Computed values

Compound  Method  net change in energy since the start [eV]
Si: the Si(001) surface with 3 Ge and 2 H added, and 1 Si removed, structure c7f725  Ours   (PBEsol)  0.68